Calculations on 5-layer MoSe$_2$ with AbA CaC AbA CaC AbA stacking (sites lettered from the bottom, anions in capitals) with rev-vdW-DF2 (remark: not checked against measurements) yield an absolute VBM position (referenced to the vacuum above) of -5.249 eV and a conduction band edge with respect to the vacuum level above the slab of -4.339 eV.